Relaxed structures from a DFT study of interstitial Li at the C core of the basal 90° Shockley partial in SiC (P63mc)

They can include metastable forms and reference structures, such as a clean host or a free molecule. Learned potentials proposed many of the starting structures, and made any amorphous part.

The defect in the dipole's cell (C448LiSi448, charge +1), relaxed in r2SCAN:
897
Lattice="19.5304 -20.1947 -1.4829 17.7455 20.1947 1.5496 0 0 12.3107" pbc="T T T"
Si 5.338 -2.242 -0.065
C 19.094 -17.974 -0.022
Si 20.888 -17.347 -0.017
C 20.977 -15.454 0.003
C 15.685 -15.429 -0.01
Si 17.458 -14.806 -0.001
Si 22.766 -14.825 0.011
C 17.498 -12.914 0.017
C 22.812 -12.922 0.031
Si 15.735 -12.283 0.015
Si 21.038 -12.288 0.026
Si 26.381 -12.303 0.048
C 10.43 -10.414 0.026
C 15.739 -10.405 0.031
C 21.053 -10.394 0.04
Si 13.967 -9.79 0.032
Si 19.273 -9.766 0.038
Si 24.617 -9.744 0.05
C 8.654 -7.944 0.017
C 13.95 -7.913 0.047
Si 10.427 -7.358 0.046
Si 15.709 -7.279 0.049
C 31.813 -5.32 0.028
Si 6.952 -4.819 -0.002
Si 28.181 -4.576 0.034
C 7.037 -2.927 -0.029
C 33.733 -2.815 0
C 28.17 -2.603 -0.001
Si 31.964 -2.152 -0.019
Si 13.553 0.238 0.049
C 26.397 -10.392 0.052
C 19.256 -7.87 0.052
C 24.617 -7.83 0.061
C 29.973 -7.826 0.05
Si 21.027 -7.235 0.059
Si 26.4 -7.176 0.063
C 10.433 -5.508 0.075
C 15.667 -5.399 0.063
C 20.976 -5.344 0.075
C 26.386 -5.257 0.076
Si 12.186 -4.885 0.056
Si 17.414 -4.744 0.07
Si 22.744 -4.695 0.085
C 12.197 -3.051 0.067
C 17.314 -2.852 0.083
C 22.629 -2.801 0.112
Si 15.532 -2.247 0.079
Si 20.805 -2.191 0.101
Si 26.227 -2.075 0.125
C 15.34 -0.358 0.078
C 20.584 -0.308 0.118
Si 18.781 0.316 0.098
Si 10.516 -2.393 0.197
Si 24.048 0.369 0.183
C 25.841 -0.22 0.292
C 11.024 -0.56 0.667
C 29.618 -0.196 1.302
C 12.541 -0.525 1.414
C 8.123 -0.414 1.375
C 2.899 -0.319 1.434
Si 4.707 0.295 1.401
Si 31.407 0.384 1.427
Si 18.236 -17.337 1.518
C 18.324 -15.446 1.536
Si 14.829 -14.781 1.532
Si 20.103 -14.815 1.544
Si 7.777 -7.335 1.549
C 7.797 -5.469 1.54
C 4.432 -2.871 1.478
C 30.998 -2.761 1.532
Si 7.908 -2.318 1.5
Si 2.702 -2.217 1.474
Si 34.665 -2.189 1.534
Si 29.208 -2.052 1.499
C 34.872 -0.295 1.497
Si 36.671 0.33 1.514
C 4.919 2.185 1.463
C 31.581 2.272 1.501
Si 6.748 2.783 1.467
Si 33.354 2.878 1.518
Si 28.162 3.021 1.523
C 6.809 4.685 1.512
C 28.175 4.869 1.54
Si 8.608 5.319 1.545
Si 29.945 5.449 1.54
C 8.629 7.234 1.549
C 12.205 9.775 1.546
Si 10.43 10.44 1.541
Si 15.776 10.402 1.548
C 15.801 12.305 1.532
C 21.108 12.29 1.543
Si 17.585 12.928 1.533
Si 22.881 12.898 1.548
Si 12.243 12.973 1.528
C 17.645 14.821 1.516
C 22.924 14.782 1.533
Si 19.434 15.449 1.516
Si 14.098 15.482 1.508
C 19.55 17.347 1.491
Si 17.804 17.992 1.485
C 23.647 -15.47 1.55
C 14.855 -12.899 1.551
C 20.15 -12.917 1.562
C 25.484 -12.938 1.584
Si 13.09 -12.276 1.552
Si 18.381 -12.288 1.559
Si 23.706 -12.291 1.574
C 13.089 -10.41 1.568
C 18.391 -10.401 1.574
C 23.724 -10.389 1.585
Si 11.315 -9.808 1.569
Si 16.616 -9.775 1.574
Si 21.941 -9.756 1.583
Si 27.29 -9.743 1.594
C 11.308 -7.945 1.583
C 16.596 -7.887 1.589
C 21.931 -7.853 1.596
C 27.297 -7.818 1.599
Si 13.066 -7.317 1.594
Si 18.359 -7.252 1.594
Si 23.709 -7.209 1.602
Si 29.081 -7.17 1.588
C 13.042 -5.449 1.616
C 18.307 -5.365 1.61
C 23.67 -5.312 1.619
C 29.094 -5.237 1.575
Si 9.558 -4.879 1.601
Si 14.783 -4.791 1.606
Si 20.064 -4.72 1.617
Si 30.925 -4.662 1.564
Si 25.449 -4.645 1.625
C 14.71 -2.908 1.618
C 19.947 -2.827 1.637
Si 12.945 -2.357 1.596
Si 18.143 -2.212 1.63
C 17.929 -0.326 1.64
Si 16.117 0.292 1.629
C 10.351 2.091 1.625
C 15.934 2.185 1.613
C 21.248 2.228 1.628
C 26.427 2.391 1.632
Si 12.242 2.698 1.592
Si 17.699 2.829 1.613
Si 22.986 2.877 1.634
C 12.203 4.629 1.576
C 17.609 4.717 1.594
C 22.919 4.762 1.604
Si 14.002 5.305 1.58
Si 19.376 5.362 1.596
Si 24.662 5.434 1.593
C 13.981 7.22 1.566
C 19.337 7.255 1.578
C 24.643 7.305 1.578
C 29.952 7.319 1.56
Si 12.202 7.864 1.557
Si 17.556 7.873 1.572
Si 22.869 7.898 1.579
Si 28.179 7.922 1.564
C 17.55 9.766 1.556
C 22.86 9.773 1.566
Si 21.092 10.4 1.559
Si 26.4 10.385 1.571
C 9.587 -3.017 1.654
C 25.355 -2.746 1.661
Si 23.493 -2.157 1.657
C 23.221 -0.279 1.707
Si 21.423 0.336 1.663
Si 9.848 0.219 1.82
Si 26.623 0.545 1.874
Si 28.829 0.548 2.804
Si 7.236 0.197 2.875
C 7.009 -2.963 3.025
Si 5.305 -2.268 3.019
C 5.471 -0.363 2.966
C 32.233 -0.266 2.981
Si 2.046 0.318 2.987
Si 34.029 0.345 3.03
C 7.615 2.129 3.039
C 2.225 2.209 3.004
C 29.004 2.394 3.041
Si 4.028 2.83 3.006
Si 30.763 2.941 3.047
Si 5.914 5.347 3.049
C 16.892 17.359 3.028
C 19.094 -17.974 3.058
Si 20.886 -17.347 3.065
C 20.977 -15.454 3.082
C 15.685 -15.429 3.068
Si 17.457 -14.806 3.077
Si 22.765 -14.824 3.092
C 17.498 -12.914 3.094
C 22.812 -12.921 3.109
Si 15.735 -12.283 3.093
Si 21.037 -12.288 3.104
Si 26.381 -12.304 3.13
C 10.429 -10.413 3.104
C 15.738 -10.405 3.109
C 21.053 -10.394 3.118
C 26.397 -10.393 3.131
Si 13.966 -9.789 3.111
Si 19.273 -9.766 3.116
Si 24.617 -9.745 3.128
C 8.652 -7.94 3.093
C 13.95 -7.913 3.129
C 19.256 -7.87 3.131
C 24.618 -7.831 3.139
C 29.974 -7.826 3.128
Si 10.424 -7.345 3.116
Si 15.706 -7.275 3.132
Si 21.027 -7.234 3.137
Si 26.401 -7.176 3.141
C 10.415 -5.486 3.14
C 31.813 -5.32 3.106
Si 6.938 -4.841 3.063
Si 12.147 -4.819 3.145
Si 28.181 -4.576 3.111
C 33.734 -2.815 3.078
C 28.171 -2.603 3.076
Si 31.965 -2.152 3.058
C 15.177 -0.358 3.131
Si 13.285 0.228 3.099
C 13.187 2.126 3.131
C 34.199 2.235 3.056
Si 9.524 2.821 3.088
Si 14.99 2.788 3.134
C 9.506 4.687 3.116
C 14.915 4.685 3.123
C 20.273 4.735 3.139
C 25.543 4.834 3.132
C 30.808 4.814 3.074
Si 11.321 5.305 3.111
Si 16.698 5.339 3.126
Si 22.029 5.383 3.138
Si 27.298 5.468 3.09
C 11.309 7.221 3.099
C 16.664 7.24 3.111
C 21.995 7.27 3.12
C 27.294 7.329 3.101
Si 9.527 7.872 3.091
Si 14.88 7.862 3.103
Si 20.218 7.882 3.115
Si 25.52 7.917 3.113
C 9.536 9.789 3.082
C 14.88 9.763 3.088
C 20.209 9.768 3.099
C 25.513 9.779 3.11
Si 13.105 10.414 3.083
Si 18.439 10.4 3.091
Si 23.742 10.394 3.103
C 13.127 12.325 3.069
C 18.46 12.297 3.074
C 23.748 12.272 3.09
Si 14.92 12.941 3.067
Si 20.236 12.918 3.077
C 14.976 14.837 3.05
C 20.291 14.808 3.06
Si 22.07 15.425 3.061
Si 16.777 15.461 3.05
C 15.66 -5.394 3.15
C 20.976 -5.343 3.153
C 26.386 -5.257 3.153
Si 17.404 -4.738 3.151
Si 22.744 -4.694 3.163
C 12.09 -2.915 3.161
C 17.287 -2.844 3.165
C 22.627 -2.801 3.19
Si 10.314 -2.369 3.242
Si 15.489 -2.24 3.159
Si 20.802 -2.19 3.178
Si 26.228 -2.075 3.202
C 20.579 -0.306 3.195
Si 18.773 0.317 3.174
C 18.603 2.209 3.155
C 23.866 2.261 3.179
Si 20.356 2.849 3.16
Si 25.568 2.972 3.168
Si 24.05 0.37 3.26
C 25.842 -0.22 3.369
C 9.732 -0.532 3.606
C 8.174 -0.576 4.278
C 29.619 -0.197 4.379
C 2.88 -0.321 4.537
Si 4.672 0.294 4.519
Si 31.407 0.383 4.505
Li 8.674 1.288 4.505
C 17.991 19.887 4.538
Si 18.235 -17.336 4.597
C 23.645 -15.468 4.632
C 18.323 -15.445 4.614
Si 14.828 -14.78 4.609
Si 20.102 -14.814 4.622
C 14.854 -12.898 4.629
C 20.149 -12.916 4.639
Si 13.089 -12.275 4.629
Si 18.38 -12.288 4.637
C 13.087 -10.408 4.645
Si 11.314 -9.803 4.644
Si 7.771 -7.342 4.627
C 7.784 -5.48 4.618
Si 30.925 -4.661 4.642
C 4.424 -2.884 4.567
C 30.998 -2.761 4.609
Si 7.86 -2.414 4.574
Si 2.695 -2.22 4.561
Si 34.665 -2.189 4.613
Si 29.208 -2.052 4.576
C 34.872 -0.296 4.576
Si 36.67 0.329 4.596
C 4.894 2.186 4.553
C 31.581 2.272 4.578
Si 6.699 2.811 4.571
Si 33.354 2.878 4.595
Si 28.163 3.021 4.601
C 6.8 4.697 4.599
C 28.175 4.869 4.618
Si 29.945 5.449 4.618
C 8.629 7.23 4.636
C 13.988 7.231 4.645
C 29.952 7.319 4.637
Si 12.204 7.865 4.638
Si 17.555 7.873 4.647
Si 28.179 7.923 4.641
C 12.206 9.775 4.624
C 17.549 9.765 4.631
C 22.859 9.772 4.643
Si 10.43 10.44 4.62
Si 15.776 10.402 4.624
Si 21.09 10.397 4.636
Si 26.4 10.387 4.648
C 15.8 12.304 4.608
C 21.103 12.286 4.62
Si 17.585 12.927 4.61
Si 22.875 12.891 4.624
Si 12.243 12.973 4.605
C 17.644 14.821 4.593
C 22.912 14.771 4.608
Si 19.433 15.448 4.594
Si 14.099 15.482 4.585
C 19.549 17.347 4.571
Si 17.802 17.991 4.564
C 25.482 -12.938 4.665
Si 23.705 -12.29 4.654
C 18.39 -10.4 4.651
C 23.724 -10.388 4.663
Si 16.616 -9.774 4.651
Si 21.942 -9.755 4.66
Si 27.291 -9.743 4.673
C 11.303 -7.937 4.656
C 16.596 -7.886 4.667
C 21.932 -7.853 4.673
C 27.297 -7.818 4.677
Si 13.059 -7.302 4.664
Si 18.359 -7.25 4.671
Si 23.71 -7.21 4.68
Si 29.081 -7.17 4.665
C 13.025 -5.423 4.682
C 18.305 -5.362 4.686
C 23.671 -5.312 4.696
C 29.094 -5.237 4.652
Si 9.549 -4.904 4.689
Si 14.763 -4.765 4.686
Si 20.062 -4.718 4.694
Si 25.449 -4.645 4.702
C 14.658 -2.87 4.702
C 19.94 -2.824 4.712
C 25.356 -2.746 4.738
Si 12.874 -2.281 4.719
Si 18.132 -2.208 4.702
Si 23.494 -2.157 4.733
C 17.897 -0.323 4.697
Si 16.064 0.294 4.683
Si 21.424 0.338 4.736
C 10.483 2.11 4.728
C 15.917 2.187 4.677
C 21.249 2.229 4.703
C 26.427 2.391 4.71
Si 12.292 2.763 4.685
Si 17.691 2.827 4.683
Si 22.986 2.878 4.71
C 12.227 4.664 4.657
C 17.606 4.717 4.669
C 22.919 4.762 4.68
Si 8.608 5.312 4.653
Si 14.016 5.323 4.66
Si 19.374 5.36 4.671
Si 24.662 5.434 4.67
C 19.336 7.254 4.655
C 24.642 7.305 4.655
Si 22.869 7.897 4.655
C 9.555 -3.064 4.757
C 12.545 -0.397 4.751
C 23.223 -0.279 4.783
Si 10.728 0.168 4.978
Si 26.623 0.546 4.951
Si 28.829 0.548 5.882
C 5.556 -0.375 6.022
Si 7.373 0.144 5.977
C 19.091 -17.973 6.137
Si 20.883 -17.345 6.145
C 15.684 -15.428 6.146
C 7.003 -2.981 6.128
Si 5.311 -2.275 6.102
Si 31.965 -2.152 6.136
C 32.232 -0.266 6.059
Si 2.041 0.319 6.08
Si 34.028 0.345 6.109
C 7.66 2.087 6.08
C 2.221 2.211 6.09
C 34.198 2.235 6.134
C 29.004 2.394 6.119
Si 4.025 2.833 6.098
Si 30.762 2.941 6.124
Si 5.913 5.347 6.138
C 13.127 12.325 6.147
Si 14.921 12.941 6.145
C 14.976 14.837 6.128
C 20.288 14.804 6.139
Si 22.066 15.414 6.143
Si 16.777 15.461 6.129
C 16.892 17.359 6.108
C 20.974 -15.452 6.16
Si 17.457 -14.805 6.154
Si 22.763 -14.822 6.171
C 17.497 -12.912 6.172
C 22.81 -12.92 6.187
Si 15.734 -12.282 6.171
Si 21.036 -12.287 6.182
Si 26.384 -12.307 6.208
C 10.429 -10.411 6.181
C 15.736 -10.403 6.186
C 21.053 -10.394 6.195
C 26.399 -10.394 6.209
Si 13.964 -9.784 6.185
Si 19.274 -9.765 6.193
Si 24.618 -9.745 6.205
C 8.651 -7.943 6.171
C 13.946 -7.905 6.199
C 19.257 -7.87 6.207
C 24.618 -7.831 6.216
C 29.974 -7.825 6.205
Si 10.424 -7.352 6.198
Si 15.704 -7.269 6.205
Si 21.028 -7.234 6.213
Si 26.401 -7.176 6.219
C 10.417 -5.498 6.224
C 15.655 -5.384 6.22
C 20.977 -5.343 6.228
C 26.387 -5.257 6.231
C 31.813 -5.319 6.184
Si 6.935 -4.856 6.153
Si 12.149 -4.823 6.229
Si 17.403 -4.736 6.226
Si 22.744 -4.694 6.239
Si 28.181 -4.575 6.189
C 17.287 -2.842 6.239
C 33.733 -2.815 6.156
C 28.171 -2.603 6.154
Si 15.493 -2.231 6.24
C 15.249 -0.344 6.245
Si 18.77 0.318 6.236
C 13.234 2.163 6.228
C 18.601 2.211 6.225
Si 15.017 2.811 6.22
Si 20.355 2.849 6.234
Si 25.567 2.972 6.246
C 9.519 4.639 6.202
C 14.931 4.702 6.203
C 20.273 4.736 6.215
C 25.543 4.834 6.21
C 30.808 4.814 6.152
Si 11.323 5.301 6.197
Si 16.708 5.348 6.204
Si 22.029 5.382 6.215
Si 27.298 5.468 6.167
C 11.308 7.219 6.178
C 16.669 7.246 6.189
C 21.995 7.269 6.197
C 27.294 7.329 6.178
Si 9.529 7.872 6.173
Si 14.884 7.869 6.182
Si 20.219 7.882 6.191
Si 25.52 7.917 6.191
C 9.537 9.79 6.16
C 14.881 9.767 6.166
C 20.208 9.767 6.176
C 25.513 9.78 6.187
Si 13.106 10.415 6.161
Si 18.438 10.4 6.169
Si 23.74 10.39 6.181
C 18.458 12.296 6.152
C 23.743 12.266 6.168
Si 20.234 12.914 6.155
C 12.089 -2.935 6.261
C 22.628 -2.8 6.265
Si 10.325 -2.406 6.332
Si 20.803 -2.189 6.251
Si 26.228 -2.075 6.28
C 20.577 -0.306 6.262
Si 13.428 0.272 6.272
Si 24.05 0.37 6.336
C 23.865 2.261 6.256
Si 9.563 2.73 6.272
C 25.843 -0.22 6.447
C 9.896 -0.567 6.654
C 8.309 -0.563 7.352
C 29.617 -0.196 7.457
Si 2.706 -2.219 7.641
C 2.916 -0.321 7.608
Si 4.732 0.291 7.591
Si 31.406 0.384 7.583
C 4.927 2.182 7.621
Si 6.766 2.768 7.636
Si 17.802 17.991 7.646
C 17.987 19.887 7.624
Si 18.234 -17.335 7.675
C 23.648 -15.469 7.704
C 18.322 -15.444 7.692
Si 14.828 -14.781 7.687
Si 20.101 -14.812 7.7
C 14.855 -12.898 7.706
C 20.148 -12.915 7.717
C 25.483 -12.943 7.737
Si 13.089 -12.276 7.706
Si 18.38 -12.287 7.714
Si 23.707 -12.292 7.729
C 13.088 -10.409 7.72
C 18.39 -10.4 7.728
C 23.725 -10.389 7.74
Si 11.314 -9.805 7.723
Si 16.616 -9.774 7.727
Si 21.942 -9.756 7.738
Si 27.291 -9.743 7.75
C 11.305 -7.94 7.737
C 16.597 -7.885 7.739
Si 7.772 -7.345 7.708
Si 13.062 -7.306 7.741
Si 18.36 -7.251 7.746
Si 29.081 -7.169 7.743
C 7.788 -5.485 7.703
C 29.094 -5.237 7.73
Si 30.925 -4.661 7.719
C 4.436 -2.879 7.652
C 30.997 -2.761 7.687
Si 7.899 -2.4 7.655
Si 34.664 -2.189 7.691
Si 29.208 -2.052 7.654
C 34.87 -0.295 7.655
Si 36.667 0.33 7.676
C 31.581 2.272 7.656
Si 33.353 2.878 7.673
Si 28.162 3.021 7.679
C 6.814 4.675 7.666
C 12.238 4.671 7.74
C 17.615 4.723 7.747
C 28.175 4.869 7.695
Si 8.62 5.296 7.729
Si 14.025 5.331 7.739
Si 19.38 5.364 7.75
Si 24.662 5.434 7.747
Si 29.945 5.449 7.695
C 8.632 7.223 7.711
C 13.991 7.236 7.723
C 19.339 7.257 7.733
C 24.642 7.305 7.733
C 29.951 7.318 7.715
Si 12.205 7.865 7.717
Si 17.559 7.877 7.726
Si 22.869 7.897 7.733
Si 28.179 7.923 7.718
C 12.206 9.776 7.702
C 17.551 9.768 7.71
C 22.858 9.77 7.721
Si 10.431 10.441 7.697
Si 15.777 10.404 7.703
Si 21.089 10.396 7.714
Si 26.399 10.386 7.726
C 15.8 12.306 7.687
C 21.101 12.283 7.698
Si 17.585 12.927 7.688
Si 22.873 12.886 7.704
Si 12.243 12.973 7.683
C 17.644 14.82 7.672
C 22.91 14.764 7.69
Si 19.433 15.447 7.675
Si 14.099 15.482 7.663
C 19.549 17.345 7.655
C 21.932 -7.853 7.75
C 27.297 -7.818 7.755
Si 23.71 -7.21 7.757
C 13.032 -5.432 7.759
C 18.308 -5.363 7.759
C 23.671 -5.312 7.773
Si 9.555 -4.913 7.775
Si 14.768 -4.765 7.763
Si 20.066 -4.719 7.769
Si 25.449 -4.645 7.779
C 14.671 -2.871 7.78
C 19.949 -2.826 7.786
C 25.356 -2.746 7.815
Si 12.892 -2.27 7.801
Si 18.147 -2.208 7.775
Si 23.493 -2.157 7.809
C 12.605 -0.382 7.846
C 17.941 -0.322 7.775
Si 16.139 0.302 7.766
Si 21.422 0.337 7.809
C 10.523 2.09 7.819
C 15.942 2.196 7.759
C 21.246 2.228 7.779
C 26.427 2.391 7.787
Si 12.32 2.772 7.777
Si 17.705 2.835 7.763
Si 22.985 2.878 7.787
C 22.919 4.762 7.758
C 9.575 -3.078 7.854
C 23.221 -0.279 7.858
Si 26.622 0.545 8.03
Si 10.742 0.192 8.08
Si 7.516 0.209 9.009
Si 28.828 0.548 8.96
C 5.634 -0.358 9.089
C 32.231 -0.266 9.136
Si 2.057 0.32 9.148
C 19.094 -17.973 9.212
Si 20.888 -17.345 9.217
C 20.977 -15.452 9.236
C 15.684 -15.428 9.223
Si 17.457 -14.805 9.232
Si 22.766 -14.824 9.244
C 17.498 -12.913 9.25
Si 15.735 -12.283 9.248
Si 6.949 -4.84 9.234
C 7.037 -2.962 9.212
C 33.732 -2.815 9.234
C 28.17 -2.603 9.232
Si 5.345 -2.253 9.178
Si 31.964 -2.152 9.214
Si 34.026 0.346 9.186
C 7.689 2.108 9.161
C 2.229 2.212 9.16
C 34.197 2.236 9.212
C 29.004 2.394 9.196
Si 4.039 2.83 9.162
Si 30.762 2.941 9.202
C 30.808 4.814 9.229
Si 5.918 5.339 9.204
Si 27.298 5.468 9.245
Si 9.53 7.873 9.247
C 9.537 9.791 9.236
C 14.882 9.769 9.245
Si 13.106 10.415 9.239
Si 18.439 10.401 9.248
C 13.127 12.326 9.224
C 18.459 12.296 9.231
C 23.744 12.265 9.247
Si 14.921 12.941 9.223
Si 20.236 12.915 9.234
C 14.976 14.837 9.206
C 20.291 14.805 9.219
Si 22.071 15.418 9.225
Si 16.777 15.461 9.207
C 16.891 17.359 9.187
C 22.811 -12.921 9.263
Si 21.038 -12.288 9.259
Si 26.383 -12.307 9.281
C 10.43 -10.413 9.259
C 15.739 -10.406 9.262
C 21.053 -10.394 9.273
C 26.398 -10.394 9.285
Si 13.967 -9.791 9.261
Si 19.274 -9.766 9.271
Si 24.618 -9.745 9.283
C 8.653 -7.941 9.252
C 13.953 -7.916 9.271
C 19.256 -7.87 9.284
C 24.617 -7.831 9.294
C 29.974 -7.825 9.283
Si 10.427 -7.352 9.281
Si 15.708 -7.274 9.279
Si 21.027 -7.235 9.291
Si 26.4 -7.176 9.296
C 10.424 -5.497 9.311
C 15.666 -5.391 9.292
C 20.977 -5.344 9.306
C 26.386 -5.256 9.308
C 31.813 -5.319 9.262
Si 12.16 -4.834 9.304
Si 17.412 -4.74 9.3
Si 22.745 -4.695 9.317
Si 28.181 -4.575 9.267
C 12.116 -2.948 9.334
C 17.31 -2.847 9.312
C 22.63 -2.801 9.343
Si 15.526 -2.232 9.308
Si 20.807 -2.191 9.329
C 15.326 -0.344 9.305
C 20.588 -0.307 9.344
Si 13.527 0.271 9.314
Si 18.789 0.318 9.319
C 13.266 2.166 9.31
C 18.606 2.211 9.307
C 23.863 2.26 9.334
Si 9.559 2.689 9.318
Si 15.036 2.818 9.301
Si 20.358 2.85 9.315
Si 25.567 2.972 9.323
C 9.528 4.626 9.277
C 14.94 4.708 9.281
C 20.275 4.737 9.294
C 25.542 4.834 9.287
Si 11.322 5.299 9.274
Si 16.714 5.352 9.283
Si 22.03 5.383 9.294
C 11.309 7.22 9.256
C 16.672 7.25 9.267
C 21.996 7.27 9.276
C 27.294 7.329 9.255
Si 14.887 7.871 9.26
Si 20.22 7.883 9.271
Si 25.52 7.916 9.269
C 20.208 9.767 9.256
C 25.513 9.779 9.266
Si 23.74 10.389 9.259
Si 10.361 -2.398 9.422
Si 26.227 -2.075 9.358
Si 24.046 0.369 9.414
C 25.84 -0.22 9.524
C 9.976 -0.557 9.806
C 8.376 -0.527 10.457
C 29.617 -0.196 10.535
Si 4.754 0.296 10.644
C 4.443 -2.87 10.719
Si 7.936 -2.362 10.74
Si 2.712 -2.215 10.711
Si 29.207 -2.052 10.732
C 2.926 -0.318 10.674
C 34.871 -0.295 10.73
Si 36.669 0.331 10.748
Si 31.405 0.384 10.661
C 4.927 2.188 10.69
C 31.58 2.272 10.734
Si 6.76 2.78 10.696
C 6.811 4.685 10.738
Si 14.098 15.482 10.741
C 19.551 17.347 10.731
Si 17.805 17.992 10.722
C 17.996 19.888 10.697
Si 18.236 -17.336 10.751
C 23.649 -15.47 10.781
C 18.323 -15.445 10.769
Si 14.829 -14.781 10.765
Si 20.103 -14.814 10.777
C 14.855 -12.899 10.784
C 20.149 -12.916 10.795
C 25.484 -12.941 10.815
Si 13.09 -12.276 10.784
Si 18.381 -12.288 10.792
Si 23.707 -12.292 10.806
C 13.09 -10.41 10.799
C 18.391 -10.401 10.806
C 23.725 -10.389 10.818
Si 11.315 -9.809 10.801
Si 16.617 -9.776 10.805
Si 21.942 -9.756 10.815
Si 27.29 -9.743 10.826
C 11.309 -7.946 10.815
C 16.597 -7.888 10.818
C 21.931 -7.853 10.829
C 27.297 -7.818 10.832
Si 7.777 -7.333 10.787
Si 13.071 -7.324 10.812
Si 18.36 -7.253 10.824
Si 23.709 -7.209 10.835
Si 29.08 -7.17 10.821
C 7.801 -5.466 10.784
C 13.052 -5.462 10.822
C 18.31 -5.366 10.838
C 29.093 -5.237 10.808
Si 14.784 -4.781 10.835
Si 20.067 -4.72 10.848
Si 30.924 -4.661 10.797
C 14.715 -2.89 10.845
C 30.997 -2.761 10.765
Si 34.664 -2.189 10.767
C 12.768 -0.408 10.835
Si 16.16 0.298 10.847
C 15.944 2.192 10.845
Si 12.328 2.775 10.847
Si 17.707 2.834 10.846
Si 33.353 2.879 10.751
Si 28.162 3.021 10.756
C 12.243 4.673 10.816
C 17.614 4.722 10.827
C 22.919 4.762 10.837
C 28.175 4.869 10.773
Si 8.616 5.304 10.786
Si 14.025 5.331 10.815
Si 19.38 5.364 10.829
Si 24.662 5.434 10.826
Si 29.945 5.449 10.773
C 8.631 7.228 10.782
C 13.992 7.236 10.8
C 19.339 7.257 10.812
C 24.643 7.305 10.811
C 29.952 7.319 10.792
Si 12.205 7.864 10.793
Si 17.558 7.877 10.806
Si 22.869 7.897 10.812
Si 28.179 7.922 10.796
C 12.206 9.776 10.779
C 17.551 9.768 10.79
C 22.859 9.772 10.801
Si 10.431 10.441 10.774
Si 15.777 10.403 10.782
Si 21.091 10.398 10.793
Si 26.4 10.386 10.805
C 15.801 12.305 10.766
C 21.105 12.286 10.776
Si 17.585 12.928 10.767
Si 22.878 12.892 10.782
Si 12.243 12.973 10.761
C 17.645 14.821 10.75
C 22.92 14.772 10.769
Si 19.435 15.449 10.752
C 23.67 -5.312 10.852
Si 9.571 -4.891 10.863
Si 25.449 -4.645 10.858
C 19.954 -2.828 10.865
C 25.355 -2.746 10.893
Si 12.952 -2.304 10.855
Si 18.154 -2.212 10.855
Si 23.493 -2.158 10.889
C 17.956 -0.325 10.859
C 23.221 -0.28 10.939
Si 21.423 0.336 10.893
C 10.546 2.081 10.901
C 21.247 2.228 10.86
C 26.426 2.391 10.865
Si 22.986 2.877 10.866
C 9.616 -3.042 10.959
Si 11.011 0.19 11.148
Si 26.621 0.545 11.107
Si 28.828 0.548 12.038
Si 7.492 0.24 12.094
C 5.615 -0.349 12.161
C 32.232 -0.266 12.214
Si 2.052 0.321 12.212
C 7.663 2.136 12.228
C 2.23 2.212 12.235
Si 4.039 2.83 12.233
Si 34.028 0.346 12.263
C 34.199 2.236 12.288
C 29.004 2.394 12.274
Si 9.512 2.73 12.343
Si 30.762 2.941 12.28
C 9.512 4.65 12.334
C 30.808 4.814 12.307
Si 5.918 5.34 12.277
Si 11.312 5.297 12.343
Si 27.298 5.468 12.323
C 11.307 7.218 12.333
C 16.668 7.245 12.345
C 27.294 7.329 12.333
Si 9.528 7.874 12.32
Si 14.882 7.865 12.339
Si 20.219 7.883 12.349
Si 25.52 7.916 12.346
C 9.536 9.791 12.313
C 14.881 9.765 12.324
C 20.209 9.769 12.334
C 25.514 9.779 12.344
Si 13.105 10.415 12.316
Si 18.439 10.401 12.326
Si 23.742 10.393 12.337
C 13.127 12.325 12.302
C 18.461 12.297 12.309
C 23.749 12.272 12.325
Si 14.92 12.941 12.301
Si 20.238 12.918 12.311
C 14.975 14.837 12.284
C 20.295 14.809 12.295
Si 22.076 15.427 12.298
Si 16.777 15.461 12.284
C 16.89 17.359 12.263
C 13.247 2.132 12.388
C 18.605 2.209 12.39
C 23.864 2.26 12.412
Si 15.021 2.806 12.383
Si 20.358 2.849 12.395
Si 25.567 2.972 12.402
C 14.93 4.697 12.359
C 20.274 4.736 12.373
C 25.543 4.834 12.365
Si 16.707 5.346 12.362
Si 22.03 5.383 12.372
C 21.995 7.27 12.354
C 17.994 19.889 13.768
